First-principles data

With HLE17, we obtain for C15 TaCo2 [#227] an electronic DOS in a window of about ±0.2 eV centered on the Fermi energy of 0.895 states/eV per atom, a spin polarisation in the vicinity of the Fermi level of 6.39 % and a largest on-site spin moment of 1.477 μB.
With PBEsol, we obtain for LaIrPdSb2 [P4/nmm] (-4.5% uniaxial strain along [001]) an electronic DOS in a window of about ±0.2 eV centered on the Fermi energy of 0.438 states/eV per atom, an E_strained − E_unstrained of 12.15 meV per atom and a σ_uniaxial (tensile > 0) of -3.774 GPa.
With PBEsol, we obtain for Sc6RuSe2 [#189] an electronic DOS in a window of about ±0.2 eV centered on the Fermi energy of 0.983 states/eV per atom.
With PBEsol, we obtain for YZnAl [#194] (remark: doubtful: the average over energy may be far from the value at the Fermi level itself, and can even change the other way) an electronic DOS in a window of about ±0.2 eV centered on the Fermi energy of 0.620 states/eV per atom.
With PBEsol, we obtain for ErAuAg [#107] an electronic DOS in a window of about ±0.2 eV centered on the Fermi energy of 2.559 states/eV per atom, a Fermi-surface average of vF of 0.975 10⁵ m/s, a spin polarisation in the vicinity of the Fermi level of -85.09 % and a largest on-site spin moment of 2.565 μB.
Calculations on Rh3ReAs4 [Pm] (+1% biaxial strain in the (001) plane) with HSEsol yield an electronic DOS in a window of about ±0.2 eV centered on the Fermi energy of 0.359 states/eV per atom, an E_strained − E_unstrained of 2.713 meV per atom and a ⟨σ∥⟩ (tension positive) of 2.945 GPa.
With SG4, we obtain for ZnGe3C2 [#156] (remark: doubtful) an electronic DOS in a window of about ±0.2 eV centered on the Fermi energy of 0.332 states/eV per atom.
With mBEEF, we obtain for La2Pt2CuAuZn4 [#115] (uniaxial strain ∥ [110]: +2.25%) an electronic DOS in a window of about ±0.2 eV centered on the Fermi energy of 0.537 states/eV per atom.